Computed values

With PET-OMAD-S (machine-learned potential), we obtain for rhombohedral Ga4PBi2Sb [R3m] a bulk modulus of 48 GPa.